DFT results

With r²SCAN+rVV10, we obtain for an Al atom (in C4H10AlO; bonded to O and C, and to Cl of the surface) of reacted AlMe2(OiPr) (split into C4H10AlClO (with Cl from the slab, with no bond to the surface) and CH3 (on Si)) on Si(111), with one Cl on each top Si atom (coverage 0.87 per nm²) (remark: other products may be lower) a bond length Al-O of 1.67 Å, a bond length Al-C of 1.93 Å, a bond length Al-Cl (to the surface) of 2.11 Å and a height above the adsorbate-free surface's top heavy atom of 3.0 Å.
Calculations on an Al atom (in AlHO; bonded to O, and to 3 O of the surface) of the adsorbed product of the step (O)2AlCl* + H2O → (O)2Al(OH)* + HCl (earlier: AlCl3 monomer binds at O-H and loses Cl as HCl, then the grafted group loses Cl as HCl to another O-H) on hydroxylated α-Al2O3(0001) surface with 15.3 bridging OH groups per nm² (coverage 0.73 per nm²) with r²SCAN+rVV10 (remark: the product may have lower forms) yield a bond length Al-O of 1.72 Å, a shortest bond length Al-O (to the surface) of 1.73 Å, a longest bond length Al-O (to the surface) of 1.86 Å and a height above the adsorbate-free surface's top heavy atom of 0.7 Å.